Relaxed structures from a DFT study of Si3H8 adsorbed on Si-terminated CoSi2(111) precovered with 3.4 acac per nm²

They can include metastable forms and reference structures, such as a clean host or a free molecule. Learned potentials proposed many of the starting structures, and made any amorphous part.

A slab (C25Co48H43O10Si99), relaxed in rev-vdW-DF2 with the first 72 atoms held:
225
Lattice="13.1029 0 0 -6.5515 11.3475 0 0 0 32.5" pbc="T T F"
Si 4.368 0 6
Si 10.919 0 6
Si 1.092 1.891 6
Si 7.643 1.891 6
Si -2.184 3.783 6
Si 4.368 3.783 6
Si 1.092 5.674 6
Si 7.643 5.674 6
Si -2.184 7.565 6
Si 4.368 7.565 6
Si -5.46 9.456 6
Si 1.092 9.456 6
Co 2.184 0 6.772
Co 8.735 0 6.772
Co -1.092 1.891 6.772
Co 5.46 1.891 6.772
Co 2.184 3.783 6.772
Co 8.735 3.783 6.772
Co -1.092 5.674 6.772
Co 5.459 5.674 6.772
Co -4.368 7.565 6.772
Co 2.184 7.565 6.772
Co -1.092 9.456 6.772
Co 5.459 9.456 6.772
Si 0 0 7.544
Si 6.551 0 7.544
Si 3.276 1.891 7.544
Si 9.827 1.891 7.544
Si 0 3.783 7.544
Si 6.551 3.783 7.544
Si -3.276 5.674 7.544
Si 3.276 5.674 7.544
Si 0 7.565 7.544
Si 6.551 7.565 7.544
Si -3.276 9.456 7.544
Si 3.276 9.456 7.544
Si 2.184 0 9.088
Si 8.735 0 9.088
Si -1.092 1.891 9.088
Si 5.46 1.891 9.088
Si 2.184 3.783 9.088
Si 8.735 3.783 9.088
Si -1.092 5.674 9.088
Si 5.459 5.674 9.088
Si -4.368 7.565 9.088
Si 2.184 7.565 9.088
Si -1.092 9.456 9.088
Si 5.459 9.456 9.088
Co 0 0 9.861
Co 6.551 0 9.861
Co 3.276 1.891 9.861
Co 9.827 1.891 9.861
Co 0 3.783 9.861
Co 6.551 3.783 9.861
Co -3.276 5.674 9.861
Co 3.276 5.674 9.861
Co 0 7.565 9.861
Co 6.551 7.565 9.861
Co -3.276 9.456 9.861
Co 3.276 9.456 9.861
Si 4.368 0 10.633
Si 10.919 0 10.633
Si 1.092 1.891 10.633
Si 7.643 1.891 10.633
Si -2.184 3.783 10.633
Si 4.368 3.783 10.633
Si 1.092 5.674 10.633
Si 7.643 5.674 10.633
Si -2.184 7.565 10.633
Si 4.368 7.565 10.633
Si -5.46 9.456 10.633
Si 1.092 9.456 10.633
Si 3.271 1.89 12.163
Si 9.832 1.889 12.178
Si -0.004 3.778 12.183
Si 6.548 3.78 12.172
Si 3.274 5.674 12.178
Si 9.825 5.674 12.18
Si 0.009 7.563 12.182
Si 6.532 7.566 12.173
Si -3.277 9.444 12.165
Si 3.274 9.46 12.178
Si 0.016 11.33 12.17
Si 6.535 11.346 12.174
Co 7.652 1.885 12.944
Co -2.186 3.79 12.948
Co 7.631 5.67 12.934
Co -2.175 7.569 12.936
Co 4.353 7.569 12.947
Co 1.099 9.442 12.948
Co -2.171 11.33 12.944
Co 10.921 0.004 12.96
Co 1.086 1.886 12.983
Co 4.365 3.775 12.969
Co 1.089 5.675 12.953
Co 7.627 9.448 12.967
Si 5.464 1.877 13.587
Si 2.18 3.786 13.647
Si -4.365 7.562 13.624
Si -4.361 11.334 13.558
Si 11.995 1.897 13.696
Si 8.727 3.776 13.664
Si -1.089 5.671 13.682
Si 5.449 5.681 13.67
Si 2.181 7.556 13.718
Si -1.083 9.457 13.7
Si 5.438 9.453 13.687
Si 2.178 11.342 13.683
Si -2.15 7.57 15.247
Si 10.87 0.018 15.3
Si 1.012 1.911 15.347
Si 7.628 1.91 15.29
Si 10.882 3.797 15.281
Si 4.364 3.856 15.326
Si 1.079 5.655 15.292
Si 7.621 5.714 15.255
Si 4.33 7.584 15.281
Si 1.107 9.425 15.273
Si 7.568 9.425 15.332
Si -2.181 11.321 15.28
Co 5.422 1.906 15.803
Co -4.419 11.334 15.761
Co 2.184 3.757 15.902
Co 8.694 3.824 15.942
Co 5.445 5.729 15.95
Co -4.339 7.586 15.88
Co 8.689 0.009 15.958
Co 11.948 1.917 15.987
Co -1.105 5.675 15.972
Co 2.174 7.515 16.022
Co -1.068 9.468 16.008
Co 5.382 9.464 15.967
Si 3.264 1.856 16.578
Si 6.524 3.824 16.648
Si 9.802 5.701 16.608
Si -3.269 9.465 16.612
Si 6.544 0.025 16.739
Si 9.723 1.929 16.731
Si -0.019 3.806 16.721
Si 6.615 7.546 16.717
Si -0.008 7.574 16.685
Si 6.541 11.33 16.678
Si 3.255 5.639 16.804
Si 3.148 9.477 16.783
H 11.024 0.247 18.036
H 4.611 7.899 18.017
O 3.29 1.17 18.164
O 6.254 3.302 18.287
O -3.569 9.809 18.27
O 6.331 0.58 18.371
O 0.552 4.016 18.408
O 3.319 5.311 18.547
O 6.971 7.597 18.494
O -6.22 11.317 18.473
O 9.477 2.082 18.553
O 2.844 9.44 18.622
H -1.527 5.802 18.725
C 11.301 0.725 18.977
C 4.838 8.342 18.99
H 8.284 4.758 19.339
C 0.327 4.968 19.301
C 12.62 0.508 19.355
C 10.36 1.66 19.421
C 6.158 8.169 19.366
C 3.395 1.093 19.459
C 6.805 3.255 19.475
C 3.75 9.064 19.49
C -3.079 9.94 19.478
C 6.661 0.766 19.621
C -1.091 5.282 19.611
H -1.689 8.346 19.589
H -1.684 4.364 19.727
C 2.76 5.572 19.706
H 6.701 5.361 19.822
H 4.195 3.016 19.859
H -3.354 7.869 19.946
H 1.039 10.23 19.86
H 2.437 2.921 19.979
C 7.4 4.524 19.973
C 1.381 5.603 19.963
C -2.613 8.669 20.11
C -3.006 11.191 20.091
C 6.862 2.041 20.166
C 3.368 2.376 20.209
H 7.625 9.348 20.343
C 0.344 10.876 20.419
H -1.198 5.925 20.494
H 4.613 6.329 20.497
H -0.597 10.315 20.524
C 0.145 0.92 20.648
H 0.367 2.003 20.622
C 6.836 8.627 20.614
H 1.098 0.393 20.776
C 10.276 2.251 20.794
H 9.624 3.131 20.786
C 3.721 5.788 20.84
H 1.096 6.132 20.877
C 3.471 9.399 20.92
H 7.706 4.466 21.027
H 7.331 7.771 21.102
H 3.478 10.49 21.075
H 7.199 2.077 21.203
H 11.265 2.539 21.174
H 4.055 4.816 21.244
H -2.401 8.78 21.183
H 2.462 9.041 21.177
H -2.767 11.212 21.156
H 3.453 2.224 21.294
H 6.152 9.101 21.326
H 0.744 11.095 21.419
H 12.592 0.724 21.508
H 9.859 1.514 21.503
H 4.188 8.927 21.601
H 3.247 6.339 21.666
H 0.328 8.011 21.901
H 1.476 3.648 22.429
H -0.848 4.203 22.849
Si 0.085 7.988 23.374
Si 0.507 4.093 23.47
H -1.388 7.888 23.604
H 0.571 9.278 23.952
H 2.639 6.317 24.289
Si 1.153 6.162 24.389
H 0.44 3.055 24.544
H 0.798 6.183 25.844

A slab (C25Co48H43O10Si99), relaxed in rev-vdW-DF2 with the first 72 atoms held:
225
Lattice="13.1029 0 0 -6.5515 11.3475 0 0 0 32.5" pbc="T T F"
Si 4.368 0 6
Si 10.919 0 6
Si 1.092 1.891 6
Si 7.643 1.891 6
Si -2.184 3.783 6
Si 4.368 3.783 6
Si 1.092 5.674 6
Si 7.643 5.674 6
Si -2.184 7.565 6
Si 4.368 7.565 6
Si -5.46 9.456 6
Si 1.092 9.456 6
Co 2.184 0 6.772
Co 8.735 0 6.772
Co -1.092 1.891 6.772
Co 5.46 1.891 6.772
Co 2.184 3.783 6.772
Co 8.735 3.783 6.772
Co -1.092 5.674 6.772
Co 5.459 5.674 6.772
Co -4.368 7.565 6.772
Co 2.184 7.565 6.772
Co -1.092 9.456 6.772
Co 5.459 9.456 6.772
Si 0 0 7.544
Si 6.551 0 7.544
Si 3.276 1.891 7.544
Si 9.827 1.891 7.544
Si 0 3.783 7.544
Si 6.551 3.783 7.544
Si -3.276 5.674 7.544
Si 3.276 5.674 7.544
Si 0 7.565 7.544
Si 6.551 7.565 7.544
Si -3.276 9.456 7.544
Si 3.276 9.456 7.544
Si 2.184 0 9.088
Si 8.735 0 9.088
Si -1.092 1.891 9.088
Si 5.46 1.891 9.088
Si 2.184 3.783 9.088
Si 8.735 3.783 9.088
Si -1.092 5.674 9.088
Si 5.459 5.674 9.088
Si -4.368 7.565 9.088
Si 2.184 7.565 9.088
Si -1.092 9.456 9.088
Si 5.459 9.456 9.088
Co 0 0 9.861
Co 6.551 0 9.861
Co 3.276 1.891 9.861
Co 9.827 1.891 9.861
Co 0 3.783 9.861
Co 6.551 3.783 9.861
Co -3.276 5.674 9.861
Co 3.276 5.674 9.861
Co 0 7.565 9.861
Co 6.551 7.565 9.861
Co -3.276 9.456 9.861
Co 3.276 9.456 9.861
Si 4.368 0 10.633
Si 10.919 0 10.633
Si 1.092 1.891 10.633
Si 7.643 1.891 10.633
Si -2.184 3.783 10.633
Si 4.368 3.783 10.633
Si 1.092 5.674 10.633
Si 7.643 5.674 10.633
Si -2.184 7.565 10.633
Si 4.368 7.565 10.633
Si -5.46 9.456 10.633
Si 1.092 9.456 10.633
Si 6.58 0.033 12.165
Si 9.816 1.827 12.189
Si 3.32 1.956 12.172
Si 0.021 3.825 12.164
Si 6.523 3.754 12.169
Si 3.27 5.643 12.18
Si -3.24 5.715 12.161
Si -0.003 7.525 12.18
Si 6.574 7.654 12.174
Si -3.316 9.431 12.181
Si 3.317 9.507 12.181
Si 6.525 11.318 12.171
Co 7.663 5.72 12.836
Co 4.385 0.019 12.887
Co 1.111 1.929 12.876
Co -2.175 3.796 12.876
Co 4.378 7.595 12.904
Co 1.11 9.46 12.874
Co -2.179 7.577 13.043
Co 7.629 1.903 13.082
Co 1.11 5.66 13.07
Co 4.387 3.788 13.182
Co 7.597 9.49 13.221
Co 4.407 11.32 13.222
Si 2.22 0.067 13.474
Si -1.06 1.937 13.528
Si 8.752 3.824 13.481
Si 5.503 5.738 13.503
Si -1.071 9.5 13.548
Si 2.211 7.591 13.586
Si -1.102 5.614 13.721
Si 8.712 7.532 13.718
Si 2.149 11.291 13.725
Si 5.407 1.812 13.798
Si 2.152 3.725 13.783
Si 5.396 9.351 13.896
Si 7.581 5.45 15.089
Si 0.934 1.679 15.199
Si 10.773 3.516 15.19
Si 4.246 7.313 15.198
Si 0.934 9.193 15.168
Si -2.337 11.108 15.211
Si -2.328 7.206 15.333
Si 7.407 1.538 15.361
Si 0.93 5.343 15.401
Si 4.143 3.41 15.465
Si 7.393 9.084 15.533
Si 4.151 10.921 15.524
Co -4.616 11.028 15.614
Co 11.798 1.517 15.719
Co 8.537 3.468 15.689
Co 5.334 5.325 15.695
Co 2.042 7.279 15.839
Co -1.265 9.15 15.775
Co -1.242 5.335 16.025
Co 8.628 7.243 15.996
Co 1.95 11.048 15.989
Co 1.987 3.463 16.124
Co 5.236 1.53 16.161
Co 5.214 9.024 16.363
Si 6.45 3.571 16.497
Si -3.427 9.223 16.541
Si 9.61 1.65 16.599
Si 9.638 5.294 16.625
Si 3.231 5.456 16.613
Si 6.465 7.023 16.644
Si -0.134 7.323 16.602
Si -0.312 3.3 16.713
Si 6.441 11.099 16.68
Si 2.974 1.373 16.769
Si 2.864 9.169 16.809
Si -0.196 10.928 16.767
H 4.671 8.003 17.756
H 10.909 0.118 18.033
O 6.043 2.596 17.959
H 1.933 3.688 18.066
O -3.626 9.797 18.167
O 9.398 1.981 18.363
O 3.494 5.614 18.386
O 6.796 7.054 18.413
O 2.983 1.25 18.514
O -0.463 3.379 18.5
O -0.273 10.882 18.512
O -6.349 11.189 18.458
O 2.835 9.304 18.622
C 5.028 8.535 18.695
C 11.183 0.64 18.948
C 1.606 4.361 18.913
H -1.5 8.302 19.013
H 7.731 4.345 19.085
C 6.529 2.596 19.193
C 0.268 4.252 19.209
C 6.202 7.942 19.181
C 12.5 0.417 19.33
C 10.276 1.64 19.281
C 2.607 5.256 19.293
C 3.934 9.128 19.331
C -3.032 9.725 19.327
H -1.301 5.647 19.414
H -3.067 7.592 19.409
H 6.064 4.657 19.585
C 6.612 0.079 19.658
C 3.29 0.846 19.723
C 6.899 3.946 19.704
C -2.394 8.429 19.668
C 6.716 1.442 19.953
C -0.526 5.187 20.058
C -3.011 10.874 20.126
H 10.107 3.506 20.282
H 0.965 9.606 20.29
H 4.125 2.708 20.362
C 10.192 2.439 20.537
H 0.093 5.979 20.497
H 7.778 7.576 20.547
C 6.888 8.214 20.479
H 7.211 9.268 20.525
C 0.034 0.825 20.615
H 0.286 1.901 20.578
C 2.793 5.856 20.645
C 3.397 1.961 20.721
H 2.325 6.858 20.676
H -2.076 8.365 20.717
C 0.364 10.417 20.728
H 0.972 0.27 20.753
H 2.431 2.485 20.81
H 7.222 3.91 20.752
H 3.867 5.993 20.848
C 3.825 9.497 20.776
H -1.048 4.65 20.867
H 3.28 10.447 20.867
H 7.031 1.646 20.979
H 9.274 2.159 21.082
H -0.565 9.966 21.113
H 11.052 2.282 21.197
H 9.317 5.75 21.247
H 4.807 9.607 21.25
H -2.672 10.756 21.157
H 6.24 8.017 21.346
H 3.253 8.731 21.329
H 2.338 5.238 21.431
H 12.473 0.658 21.475
H 0.9 10.866 21.576
H 3.71 1.599 21.709
Si 9.261 5.782 22.741
H 6.065 5.845 22.841
H -4.342 8.934 22.974
H 6.935 3.615 23.23
H -1.994 8.37 23.199
H 10.305 4.843 23.266
Si 7.157 5.068 23.504
Si -3.384 7.94 23.544
H 7.062 5.287 24.979
H -3.521 7.949 25.032

A slab (C25Co48H43O10Si99), relaxed in rev-vdW-DF2 with the first 72 atoms held:
225
Lattice="13.1029 0 0 -6.5515 11.3475 0 0 0 32.5" pbc="T T F"
Si 4.368 0 6
Si 10.919 0 6
Si 1.092 1.891 6
Si 7.643 1.891 6
Si -2.184 3.783 6
Si 4.368 3.783 6
Si 1.092 5.674 6
Si 7.643 5.674 6
Si -2.184 7.565 6
Si 4.368 7.565 6
Si -5.46 9.456 6
Si 1.092 9.456 6
Co 2.184 0 6.772
Co 8.735 0 6.772
Co -1.092 1.891 6.772
Co 5.46 1.891 6.772
Co 2.184 3.783 6.772
Co 8.735 3.783 6.772
Co -1.092 5.674 6.772
Co 5.459 5.674 6.772
Co -4.368 7.565 6.772
Co 2.184 7.565 6.772
Co -1.092 9.456 6.772
Co 5.459 9.456 6.772
Si 0 0 7.544
Si 6.551 0 7.544
Si 3.276 1.891 7.544
Si 9.827 1.891 7.544
Si 0 3.783 7.544
Si 6.551 3.783 7.544
Si -3.276 5.674 7.544
Si 3.276 5.674 7.544
Si 0 7.565 7.544
Si 6.551 7.565 7.544
Si -3.276 9.456 7.544
Si 3.276 9.456 7.544
Si 2.184 0 9.088
Si 8.735 0 9.088
Si -1.092 1.891 9.088
Si 5.46 1.891 9.088
Si 2.184 3.783 9.088
Si 8.735 3.783 9.088
Si -1.092 5.674 9.088
Si 5.459 5.674 9.088
Si -4.368 7.565 9.088
Si 2.184 7.565 9.088
Si -1.092 9.456 9.088
Si 5.459 9.456 9.088
Co 0 0 9.861
Co 6.551 0 9.861
Co 3.276 1.891 9.861
Co 9.827 1.891 9.861
Co 0 3.783 9.861
Co 6.551 3.783 9.861
Co -3.276 5.674 9.861
Co 3.276 5.674 9.861
Co 0 7.565 9.861
Co 6.551 7.565 9.861
Co -3.276 9.456 9.861
Co 3.276 9.456 9.861
Si 4.368 0 10.633
Si 10.919 0 10.633
Si 1.092 1.891 10.633
Si 7.643 1.891 10.633
Si -2.184 3.783 10.633
Si 4.368 3.783 10.633
Si 1.092 5.674 10.633
Si 7.643 5.674 10.633
Si -2.184 7.565 10.633
Si 4.368 7.565 10.633
Si -5.46 9.456 10.633
Si 1.092 9.456 10.633
Si 13.087 0.001 12.172
Si 3.275 1.893 12.164
Si 9.833 1.888 12.178
Si -0.003 3.781 12.182
Si 6.549 3.782 12.174
Si 3.278 5.675 12.179
Si 9.826 5.673 12.179
Si 0.012 7.564 12.182
Si 6.533 7.567 12.173
Si -3.275 9.445 12.165
Si 3.278 9.459 12.179
Si 0.017 11.332 12.17
Co 7.652 1.887 12.943
Co 7.632 5.673 12.929
Co -2.173 7.569 12.931
Co 4.356 7.568 12.948
Co 1.103 9.443 12.949
Co -2.17 11.334 12.947
Co 10.924 0.003 12.965
Co 1.087 1.89 12.984
Co -2.185 3.789 12.951
Co 4.369 3.776 12.971
Co 1.093 5.678 12.952
Co 7.629 9.451 12.964
Si -4.36 11.338 13.549
Si 5.465 1.877 13.603
Si 2.183 3.789 13.644
Si -4.364 7.565 13.628
Si 11.998 1.897 13.694
Si 8.726 3.778 13.66
Si -1.085 5.671 13.677
Si 5.452 5.68 13.681
Si 2.187 7.558 13.724
Si -1.08 9.456 13.689
Si 5.441 9.452 13.687
Si 2.18 11.344 13.678
Si 7.628 5.72 15.243
Si -2.147 7.56 15.238
Si 10.877 0.015 15.308
Si 7.623 1.918 15.285
Si 4.374 3.84 15.33
Si 10.884 3.8 15.285
Si 1.089 5.663 15.292
Si 4.345 7.573 15.284
Si 1.113 9.428 15.277
Si 7.579 9.423 15.323
Si -2.175 11.312 15.286
Si 1.023 1.918 15.351
Co -4.411 11.34 15.749
Co 5.425 1.885 15.826
Co 8.693 0.018 15.949
Co 2.196 3.764 15.897
Co 8.692 3.831 15.936
Co -4.334 7.585 15.889
Co 11.957 1.921 15.983
Co -1.099 5.675 15.967
Co 5.457 5.715 15.966
Co 2.19 7.52 16.032
Co -1.064 9.454 15.988
Co 5.396 9.458 15.966
Si 3.263 1.85 16.606
Si 9.807 5.701 16.61
Si -3.265 9.461 16.587
Si 6.55 0.016 16.748
Si 9.723 1.938 16.713
Si -0.005 3.815 16.717
Si 6.53 3.816 16.655
Si 6.622 7.538 16.718
Si 0.005 7.573 16.677
Si 6.555 11.329 16.665
Si 3.27 5.639 16.817
Si 3.157 9.485 16.782
H 11.056 0.313 18.01
H 4.647 7.963 18.041
O 6.272 3.112 18.241
O -3.561 9.969 18.208
O 3.228 1.348 18.251
O 6.348 0.312 18.449
O 0.571 4.039 18.404
O 9.492 2.12 18.529
O 6.985 7.553 18.498
O -6.207 11.32 18.456
O 3.345 5.314 18.564
O 2.927 9.555 18.621
H -1.496 5.836 18.68
C 11.339 0.797 18.945
C 4.902 8.423 18.999
C 12.648 0.546 19.331
H 8.228 4.674 19.306
C 0.347 5 19.286
C 10.394 1.722 19.391
C 6.811 3.106 19.435
C 6.209 8.15 19.382
H -1.631 8.456 19.382
C -3.059 10.012 19.414
C 3.399 1.164 19.529
C 3.869 9.231 19.476
C -1.067 5.335 19.581
C 6.7 0.608 19.674
H -1.674 4.43 19.722
C 2.776 5.595 19.714
H -3.276 7.91 19.734
H 6.608 5.209 19.75
C 7.342 4.407 19.924
C -2.553 8.716 19.946
H 4.28 3.024 20.039
C 1.398 5.632 19.959
H 0.958 10.023 20.046
C -2.993 11.232 20.091
C 6.906 1.908 20.151
H 2.521 2.992 20.188
C 3.433 2.397 20.363
H -1.166 6.008 20.444
H 4.562 6.492 20.511
H 7.529 9.38 20.519
C 0.178 0.95 20.623
H 0.444 2.022 20.584
C 0.345 10.772 20.57
H 9.661 3.203 20.748
C 6.901 8.483 20.663
H 1.109 0.388 20.769
C 10.317 2.325 20.759
C 3.73 5.856 20.844
H -0.626 10.302 20.784
H 1.106 6.161 20.871
H 7.578 7.655 20.922
C 3.694 9.731 20.874
H 3.105 10.655 20.871
H 7.626 4.374 20.985
H -2.322 8.752 21.019
H 11.31 2.619 21.125
H 7.247 1.988 21.185
H 4.167 4.904 21.195
H -2.735 11.202 21.152
H 3.533 2.173 21.434
H 4.657 9.92 21.363
H 12.61 0.795 21.479
H 9.91 1.595 21.481
H 6.21 8.654 21.496
H 3.152 8.979 21.476
H 0.815 11.049 21.524
H 9.668 5.893 21.612
H 3.219 6.321 21.699
H 0.073 3.873 22.138
Si -3.461 6.096 23.09
H -2.805 7.403 23.401
H 8.216 6.164 23.535
Si -0.061 4.261 23.572
H 0.577 5.6 23.76
H 10.115 3.056 23.904
Si -2.322 4.367 24.193
H 0.67 3.263 24.411
H -2.412 4.602 25.669

A slab (C25Co48H43O10Si99), relaxed in rev-vdW-DF2 with the first 72 atoms held:
225
Lattice="13.1029 0 0 -6.5515 11.3475 0 0 0 32.5" pbc="T T F"
Si 4.368 0 6
Si 10.919 0 6
Si 1.092 1.891 6
Si 7.643 1.891 6
Si -2.184 3.783 6
Si 4.368 3.783 6
Si 1.092 5.674 6
Si 7.643 5.674 6
Si -2.184 7.565 6
Si 4.368 7.565 6
Si -5.46 9.456 6
Si 1.092 9.456 6
Co 2.184 0 6.772
Co 8.735 0 6.772
Co -1.092 1.891 6.772
Co 5.46 1.891 6.772
Co 2.184 3.783 6.772
Co 8.735 3.783 6.772
Co -1.092 5.674 6.772
Co 5.459 5.674 6.772
Co -4.368 7.565 6.772
Co 2.184 7.565 6.772
Co -1.092 9.456 6.772
Co 5.459 9.456 6.772
Si 0 0 7.544
Si 6.551 0 7.544
Si 3.276 1.891 7.544
Si 9.827 1.891 7.544
Si 0 3.783 7.544
Si 6.551 3.783 7.544
Si -3.276 5.674 7.544
Si 3.276 5.674 7.544
Si 0 7.565 7.544
Si 6.551 7.565 7.544
Si -3.276 9.456 7.544
Si 3.276 9.456 7.544
Si 2.184 0 9.088
Si 8.735 0 9.088
Si -1.092 1.891 9.088
Si 5.46 1.891 9.088
Si 2.184 3.783 9.088
Si 8.735 3.783 9.088
Si -1.092 5.674 9.088
Si 5.459 5.674 9.088
Si -4.368 7.565 9.088
Si 2.184 7.565 9.088
Si -1.092 9.456 9.088
Si 5.459 9.456 9.088
Co 0 0 9.861
Co 6.551 0 9.861
Co 3.276 1.891 9.861
Co 9.827 1.891 9.861
Co 0 3.783 9.861
Co 6.551 3.783 9.861
Co -3.276 5.674 9.861
Co 3.276 5.674 9.861
Co 0 7.565 9.861
Co 6.551 7.565 9.861
Co -3.276 9.456 9.861
Co 3.276 9.456 9.861
Si 4.368 0 10.633
Si 10.919 0 10.633
Si 1.092 1.891 10.633
Si 7.643 1.891 10.633
Si -2.184 3.783 10.633
Si 4.368 3.783 10.633
Si 1.092 5.674 10.633
Si 7.643 5.674 10.633
Si -2.184 7.565 10.633
Si 4.368 7.565 10.633
Si -5.46 9.456 10.633
Si 1.092 9.456 10.633
Si 6.58 0.033 12.165
Si 9.816 1.829 12.188
Si 3.321 1.958 12.172
Si 0.021 3.827 12.163
Si 6.523 3.756 12.17
Si 3.272 5.646 12.181
Si -3.243 5.714 12.16
Si -0.003 7.528 12.18
Si 6.575 7.655 12.175
Si -3.315 9.434 12.181
Si 3.316 9.508 12.181
Si 6.526 11.32 12.171
Co 7.662 5.722 12.838
Co 4.387 0.021 12.889
Co 1.112 1.933 12.877
Co -2.176 3.799 12.876
Co 4.38 7.597 12.905
Co 1.109 9.462 12.874
Co -2.18 7.577 13.034
Co 7.629 1.904 13.078
Co 1.11 5.662 13.066
Co 4.387 3.791 13.183
Co 7.598 9.493 13.221
Co 4.408 11.322 13.221
Si 2.221 0.07 13.474
Si -1.06 1.94 13.525
Si 8.751 3.825 13.485
Si 5.503 5.74 13.51
Si 2.212 7.593 13.586
Si -1.073 9.498 13.555
Si -1.102 5.618 13.717
Si 8.713 7.535 13.718
Si 2.148 11.294 13.723
Si 5.409 1.816 13.796
Si 2.153 3.729 13.784
Si 5.398 9.354 13.896
Si 7.584 5.46 15.092
Si 0.937 1.686 15.198
Si 10.776 3.524 15.188
Si 4.25 7.32 15.2
Si 0.937 9.203 15.167
Si -2.334 11.114 15.214
Si -2.321 7.222 15.328
Si 7.411 1.551 15.361
Si 0.934 5.356 15.398
Si 4.147 3.423 15.471
Si 7.398 9.093 15.533
Si 4.154 10.925 15.522
Co -4.612 11.037 15.615
Co 11.799 1.521 15.713
Co 8.543 3.48 15.697
Co 5.34 5.337 15.707
Co 2.047 7.29 15.84
Co -1.258 9.164 15.79
Co -1.237 5.347 16.019
Co 8.635 7.255 15.997
Co 1.954 11.057 15.987
Co 1.987 3.475 16.125
Co 5.239 1.541 16.154
Co 5.218 9.03 16.368
Si 6.456 3.581 16.51
Si 9.614 1.657 16.596
Si 9.643 5.307 16.62
Si 3.233 5.465 16.619
Si -0.129 7.336 16.598
Si -3.422 9.234 16.55
Si -0.314 3.305 16.702
Si 6.474 7.035 16.652
Si 6.444 11.107 16.677
Si 2.979 1.388 16.763
Si 2.867 9.18 16.811
Si -0.188 10.946 16.77
H 4.68 8.018 17.753
H 10.913 0.12 18.026
O 6.074 2.62 17.98
H 1.927 3.684 18.097
O -3.617 9.822 18.174
O 9.393 1.978 18.361
O 3.474 5.634 18.393
O 6.805 7.072 18.423
O 2.984 1.277 18.507
O -0.473 3.374 18.485
O -0.262 10.927 18.516
O -6.344 11.2 18.453
O 2.84 9.314 18.624
C 5.036 8.553 18.694
C 11.185 0.643 18.941
C 1.578 4.383 18.911
H -1.486 8.345 19.076
C 6.523 2.628 19.226
C 0.233 4.277 19.184
H 7.693 4.402 19.178
H -1.221 5.789 19.158
C 6.204 7.956 19.188
C 12.502 0.425 19.323
C 10.273 1.636 19.277
C 2.557 5.303 19.283
C 3.939 9.139 19.333
C -3.034 9.759 19.339
H -3.061 7.626 19.42
H 6.002 4.676 19.604
C 6.622 0.111 19.668
C 3.285 0.882 19.72
C -2.4 8.466 19.701
C 6.846 3.982 19.76
C -0.599 5.269 19.918
C 6.713 1.472 19.98
C -3.015 10.913 20.131
H 4.096 2.759 20.346
H 9.971 3.472 20.302
H 0.979 9.633 20.277
C 10.188 2.421 20.542
H -0.003 6.011 20.464
H 7.827 7.683 20.524
C 6.86 8.2 20.509
C 0.034 0.839 20.608
H 0.292 1.913 20.561
H -1.294 4.772 20.611
C 2.68 5.973 20.609
H 2.19 6.964 20.571
C 3.381 2.004 20.712
H 7.031 9.276 20.667
C 0.379 10.438 20.726
H 0.969 0.281 20.753
H 2.409 2.515 20.804
H 7.119 3.954 20.823
H 3.743 6.145 20.842
H -2.123 8.402 20.762
C 3.829 9.502 20.78
H 3.316 10.47 20.871
H 7.012 1.667 21.012
H 11.104 2.355 21.137
H -0.548 9.983 21.109
H 9.349 2.044 21.153
H -2.681 10.799 21.164
H 9.505 5.654 21.25
H 6.247 7.825 21.346
H 3.222 8.754 21.32
H 4.807 9.572 21.265
H 2.21 5.385 21.408
H 12.468 0.685 21.467
H 0.918 10.878 21.576
H 3.703 1.651 21.701
H 0.125 3.583 22.417
Si 9.353 5.901 22.713
H -3.254 7.278 23.02
H 7.899 5.837 23.059
H 0.265 5.742 23.508
Si -0.24 4.342 23.65
H 9.999 2.968 23.792
Si 10.541 4.347 24.012
H 0.451 3.708 24.814
H 10.302 4.694 25.45
